## pristine (100) surface of TiN, reaction SiMe2(nBu)(NMe2) → SiMe2(nBu)* + NMe2* (SiMe2(nBu)(NMe2) = butyl(dimethylamino)dimethylsilane), 1.16 nm² cell
RPBE//r²SCAN+rVV10 results
remark: r2SCAN+rVV10 missed its lab check on barriers; crowded by its periodic images
activation barrier from the adsorbed state: 1.62 eV
transition-state energy referenced to the reactants at infinite separation: 2.55 eV

## cubic cobalt triphosphide (Im-3, #204)
optB88-vdW//rev-vdW-DF2 results
remark: not checked against measurements
ΔGf(200 °C) in the harmonic approximation, relative to solid Co and black P: -0.464 eV atom⁻¹
ΔGf(300 °C) in the harmonic approximation, relative to solid Co and black P: -0.456 eV atom⁻¹
ΔGf(400 °C) in the harmonic approximation, relative to solid Co and black P: -0.449 eV atom⁻¹